Simulation summary

| compound | symmetry | case | theory | result |
|---|---|---|---|---|
| trigonal Zn₂Pb₄Se₅Te | #156 | - | PBE0 | calculated lowest direct band-gap energy E_dir 2.144 eV |
| MgCd2Hg2Te5 | I-4m2 | -1% uniaxial strain along [001] | HSE06 | calculated lowest direct band-gap energy E_dir 1.028 eV; ΔE vs. the undeformed cell 0.287 meV per atom; uniaxial stress σ (positive in tension) -0.241 GPa |